Simulation summary

Within r2SCAN+rVV10, NpEr2Cs2Se6 (C2/m) is found to have an electron density of states mass of 6.3 m_e, an effective density of conduction states at 300 K of 4e+20 per cm³, a distance to the next conduction band of its spin of 0.00 eV, a hole mass of 5.4 m_e, a hole density of states mass of 6.6 m_e and an effective density of valence states at 300 K of 4.3e+20 per cm³.